Calculated properties

| crystal | symmetry | theory | result |
|---|---|---|---|
| Cr2XeF10 | P-1 | r²SCAN+U+rVV10 | electron m* (∥ a) 48 mₑ |
| FrMgSb | P4/nmm | r²SCAN+rVV10 | electron effective mass in the ab plane 0.25 mₑ; m_e*[001] 1.1 mₑ |
| LaPoCl | P4/nmm | r²SCAN+rVV10 | electron effective mass in the ab plane 0.36 mₑ; m_e*[001] 1.0 mₑ |
| C10H11BrClNO3 | P21 | r²SCAN+rVV10 | conduction-band effective mass along b 2.9 mₑ; m_e*[001] 9.1 mₑ |
| FePtBr6 | C2/c | r²SCAN+U+rVV10 | electron effective mass m_e* at 7° to [10−1] 2.6 mₑ; electron effective mass m_e* at 27° to [101] 3.1 mₑ; conduction-band effective mass along b 4.0 mₑ |
| BaLaGaS4 | P21/m | r²SCAN+rVV10 | electron effective mass m_e* at 7° to [10−1] 0.55 mₑ; conduction-band effective mass along b 0.68 mₑ; electron effective mass m_e* at 22° to [101] 0.94 mₑ |
| Li7NpS6 | R3 | DFT (r2SCAN) | electron effective mass in the ab plane 4.7 mₑ; m_e*[001] 11 mₑ |
| ZnSnGe2Cl8 | P-1 | r²SCAN+rVV10 | electron effective mass m_e* at 9° to [110] 0.40 mₑ; electron effective mass m_e* at 16° to [1−11] 1.8 mₑ; electron effective mass m_e* at 15° to [1−1−1] 3.0 mₑ |
| CaAl2S4 | Cccm | DFT (r2SCAN) | conduction-band effective mass along b 0.59 mₑ; electron m* (∥ a) 0.61 mₑ; m_e*[001] 2.2 mₑ |
| PdAs2O6 | Pmna | DFT (r2SCAN) | electron m* (∥ a) 1.2 mₑ; m_e*[001] 2.5 mₑ; conduction-band effective mass along b 8.1 mₑ |
| BiNbO4 | Cmc21 | DFT (r2SCAN) | electron m* (∥ a) 0.45 mₑ; m_e*[001] 1.4 mₑ |
| LuYS3 | Cmcm | DFT (r2SCAN) | electron m* (∥ a) 0.36 mₑ; m_e*[001] 0.72 mₑ; conduction-band effective mass along b 0.81 mₑ |
| Rb3ZnMn2F9 | P-3m1 | r²SCAN+U | electron effective mass in the ab plane 0.49 mₑ; m_e*[001] 0.51 mₑ |
| KNaNpSe3 | P21/m | r²SCAN+rVV10 | electron effective mass m_e* at 7° to [101] 19 mₑ; electron effective mass m_e* at 8° to [10−1] 39 mₑ; conduction-band effective mass along b 48 mₑ |
| C20H20N6NiO10 | P-1 | r²SCAN+rVV10 | CB effective mass m_e* at 10° from the a* direction 4.5 mₑ; conduction-band effective mass at 10° to the b direction 10 mₑ |
| C12H19N5O2 | P-1 | r²SCAN+rVV10 | electron effective mass m_e* at 7° to [10−1] 3.4 mₑ; electron effective mass m_e* at 6° to [101] 4.9 mₑ |